1. orthorhombic antimony triselenide, P_Sb, 4c site, 6-fold coordinated by selenium, average site–Se distance 2.95 Å: r2SCAN+rVV10 with HSE06 band edges zero phonon line (hole capture at charge -2) 0.82 eV, relaxation energy (hole capture at charge -2) 0.69 eV, mean phonon energy (hole capture at charge -2) 7 meV, lower bound on the Huang Rhys factor (hole capture at charge -2) 104.4, classical barrier to nonradiative capture (hole capture at charge -2) 0.01 eV
2. 2H-tungsten disulphide, Ga_W: r2SCAN+rVV10 with HSE06 band edges (remark: a lower state may be missing; this method missed its lab check on levels) zero phonon line (electron capture at charge 0) 1.07 eV, relaxation energy (electron capture at charge 0) 0.07 eV, emission width at 300 K (electron capture at charge 0) 0.14 eV
3. alpha-AlF3 (R-3c), interstitial Mo: DD-RSH-CAM (remark: a lower state may be missing; this method missed its lab check on levels) zero phonon line (electron capture at charge +3) 7.81 eV, relaxation energy (electron capture at charge +3) 1.77 eV, mean phonon energy (electron capture at charge +3) 70 meV, lower bound on the Huang Rhys factor (electron capture at charge +3) 25.2, classical barrier to nonradiative capture (electron capture at charge +3) 5.16 eV, emission peak if radiative (electron capture at charge +3) 6.04 eV
4. ferroelectric orthorhombic hafnia, La_Hf: HSE06 (remark: not checked against measurements) zero phonon line (electron capture at charge 0) 5.33 eV, relaxation energy (electron capture at charge 0) 1.47 eV, mean phonon energy (electron capture at charge 0) 71 meV, lower bound on the Huang Rhys factor (electron capture at charge 0) 20.6, classical barrier to nonradiative capture (electron capture at charge 0) 2.52 eV, emission peak if radiative (electron capture at charge 0) 3.85 eV
5. zinc-blende aluminum arsenide, Ir_Al: DD-RSH-CAM zero phonon line (electron capture at charge +1) 1.49 eV, relaxation energy (electron capture at charge +1) 0.29 eV, mean phonon energy (electron capture at charge +1) 27 meV, lower bound on the Huang Rhys factor (electron capture at charge +1) 10.6, classical barrier to nonradiative capture (electron capture at charge +1) 1.27 eV, emission peak if radiative (electron capture at charge +1) 1.21 eV
6. zinc-blende indium(III) phosphide (F-43m, cubic), Ta_In: DD-RSH-CAM zero phonon line (electron capture at charge +2) 0.91 eV, relaxation energy (electron capture at charge +2) 0.14 eV, mean phonon energy (electron capture at charge +2) 36 meV, lower bound on the Huang Rhys factor (electron capture at charge +2) 3.8, classical barrier to nonradiative capture (electron capture at charge +2) 1.08 eV, emission peak if radiative (electron capture at charge +2) 0.77 eV
7. 4H-silicon carbide, Ru_i: DD-RSH-CAM (remark: a lower state may be missing; this method missed its lab check on levels) zero phonon line (hole capture at charge +1) 2.21 eV, relaxation energy (hole capture at charge +1) 0.38 eV, mean phonon energy (hole capture at charge +1) 92 meV, lower bound on the Huang Rhys factor (hole capture at charge +1) 4.1, classical barrier to nonradiative capture (hole capture at charge +1) 2.24 eV, emission peak if radiative (hole capture at charge +1) 1.83 eV
8. C (Fd-3m), Zr on C's site: r2SCAN with HSE06 band edges zero phonon line (electron capture at charge +1) 4.61 eV, relaxation energy (electron capture at charge +1) 0.30 eV, mean phonon energy (electron capture at charge +1) 93 meV, lower bound on the Huang Rhys factor (electron capture at charge +1) 3.2, classical barrier to nonradiative capture (electron capture at charge +1) 15.53 eV, emission width at 300 K (electron capture at charge +1) 0.40 eV
9. diamond cubic silicon (Fd-3m, cubic), Ti_i: r2SCAN with HSE06 band edges (remark: a lower state may be missing) zero phonon line (hole capture at charge 0) 0.91 eV, relaxation energy (hole capture at charge 0) 0.05 eV, emission width at 300 K (hole capture at charge 0) 0.12 eV
10. 2H-aluminum nitride, Mn_Al: HSE06 (remark: this method missed its lab check on levels) zero phonon line (electron capture at charge 0) 3.31 eV, relaxation energy (electron capture at charge 0) 0.86 eV, mean phonon energy (electron capture at charge 0) 88 meV, lower bound on the Huang Rhys factor (electron capture at charge 0) 9.8, classical barrier to nonradiative capture (electron capture at charge 0) 1.75 eV, emission peak if radiative (electron capture at charge 0) 2.45 eV
11. zinc-blende ZnSe, N_i: r2SCAN with HSE06 band edges (remark: a lower state may be missing) zero phonon line (electron capture at charge +1) 1.72 eV, relaxation energy (electron capture at charge +1) 0.42 eV, mean phonon energy (electron capture at charge +1) 48 meV, classical barrier to nonradiative capture (electron capture at charge +1) 1.00 eV, emission width at 300 K (electron capture at charge +1) 0.39 eV
12. β-gallium(III) oxide, Cr_Ga, 4i lattice site, nearest-neighbour shell of 6 O atoms, mean separation 2.00 Å: DD-RSH-CAM (remark: a charge may not be stable; this method missed its lab check on levels) zero phonon line (electron capture at charge +1) 4.29 eV, relaxation energy (electron capture at charge +1) 1.15 eV, mean phonon energy (electron capture at charge +1) 90 meV, lower bound on the Huang Rhys factor (electron capture at charge +1) 12.8, classical barrier to nonradiative capture (electron capture at charge +1) 2.16 eV, emission peak if radiative (electron capture at charge +1) 3.14 eV
13. rutile magnesium fluoride, Si_F: DD-RSH-CAM (remark: a charge may not be stable) zero phonon line (hole capture at charge +2) 8.91 eV, relaxation energy (hole capture at charge +2) 3.23 eV, mean phonon energy (hole capture at charge +2) 46 meV, lower bound on the Huang Rhys factor (hole capture at charge +2) 69.5, classical barrier to nonradiative capture (hole capture at charge +2) 2.50 eV, emission peak if radiative (hole capture at charge +2) 5.68 eV
14. Al7BN8 (Cm, monoclinic), vanadium at the Al position, alloy with ordered site occupancy, 4b crystallographic site with 4 adjacent nitrogen atoms, 1.90 Å away on average: HSE06 (remark: this method missed its lab check on levels) zero phonon line (electron capture at charge +1) 2.79 eV, relaxation energy (electron capture at charge +1) 0.86 eV, mean phonon energy (electron capture at charge +1) 94 meV, lower bound on the Huang Rhys factor (electron capture at charge +1) 9.2, classical barrier to nonradiative capture (electron capture at charge +1) 1.08 eV, emission peak if radiative (electron capture at charge +1) 1.93 eV
15. m-zirconium dioxide, Ni_i: DD-RSH-CAM (remark: a lower state may be missing; this method missed its lab check on levels) zero phonon line (hole capture at charge +1) 4.03 eV, relaxation energy (hole capture at charge +1) 1.08 eV, mean phonon energy (hole capture at charge +1) 65 meV, lower bound on the Huang Rhys factor (hole capture at charge +1) 16.6, classical barrier to nonradiative capture (hole capture at charge +1) 2.01 eV, emission peak if radiative (hole capture at charge +1) 2.95 eV
16. zinc-blende boron arsenide, Ru_B: DD-RSH-CAM zero phonon line (hole capture at charge 0) 0.94 eV
17. t-tellurium, Mo_i: r2SCAN+rVV10 with HSE06 band edges (remark: an unsure finite-size correction; a lower state may be missing; a charge may not be stable; this method missed its lab check on levels) zero phonon line (electron capture at charge +2) 0.35 eV, relaxation energy (electron capture at charge +2) 0.06 eV, emission width at 300 K (electron capture at charge +2) 0.13 eV
18. cubic aluminium phosphide, Fe_Al: HSE06 (remark: this method missed its lab check on levels) zero phonon line (hole capture at charge -1) 1.18 eV, relaxation energy (hole capture at charge -1) 0.16 eV, mean phonon energy (hole capture at charge -1) 50 meV, lower bound on the Huang Rhys factor (hole capture at charge -1) 3.1, classical barrier to nonradiative capture (hole capture at charge -1) 1.66 eV, emission peak if radiative (hole capture at charge -1) 1.02 eV
19. β-Si3N4 (P63/m), Hf on Si's site: DD-RSH-CAM zero phonon line (hole capture at charge -1) 5.42 eV, relaxation energy (hole capture at charge -1) 1.07 eV, mean phonon energy (hole capture at charge -1) 91 meV, lower bound on the Huang Rhys factor (hole capture at charge -1) 11.7, classical barrier to nonradiative capture (hole capture at charge -1) 4.44 eV, emission peak if radiative (hole capture at charge -1) 4.35 eV
20. MgO (Fm-3m), S on O's site: DD-RSH-CAM zero phonon line (electron capture at charge +1) 6.80 eV, relaxation energy (electron capture at charge +1) 1.16 eV, mean phonon energy (electron capture at charge +1) 72 meV, lower bound on the Huang Rhys factor (electron capture at charge +1) 16.1, classical barrier to nonradiative capture (electron capture at charge +1) 6.86 eV, emission peak if radiative (electron capture at charge +1) 5.64 eV
21. ZnInGaO4 (indium gallium zinc oxide) (R3m, rhombohedral), Fe_Ga: DD-RSH-CAM (remark: this method missed its lab check on levels) zero phonon line (electron capture at charge +1) 3.23 eV, relaxation energy (electron capture at charge +1) 1.68 eV, mean phonon energy (electron capture at charge +1) 41 meV, lower bound on the Huang Rhys factor (electron capture at charge +1) 41.2, classical barrier to nonradiative capture (electron capture at charge +1) 0.36 eV, emission peak if radiative (electron capture at charge +1) 1.55 eV
22. α-Al2O3 (R-3c), interstitial Pd: DD-RSH-CAM (remark: a lower state may be missing; this method missed its lab check on levels) zero phonon line (electron capture at charge +2) 5.16 eV, relaxation energy (electron capture at charge +2) 1.56 eV, mean phonon energy (electron capture at charge +2) 92 meV, lower bound on the Huang Rhys factor (electron capture at charge +2) 17.0, classical barrier to nonradiative capture (electron capture at charge +2) 2.08 eV, emission peak if radiative (electron capture at charge +2) 3.60 eV
23. YAG (yttrium aluminum garnet), Ta_Y: HSE06 zero phonon line (hole capture at charge +1) 3.53 eV, relaxation energy (hole capture at charge +1) 0.98 eV, mean phonon energy (hole capture at charge +1) 79 meV, lower bound on the Huang Rhys factor (hole capture at charge +1) 12.5, classical barrier to nonradiative capture (hole capture at charge +1) 1.65 eV, emission peak if radiative (hole capture at charge +1) 2.55 eV
24. zinc-blende Ge0.5Si0.5, Cr_Ge: r2SCAN with HSE06 band edges (remark: this method missed its lab check on levels) zero phonon line (hole capture at charge -1) 0.77 eV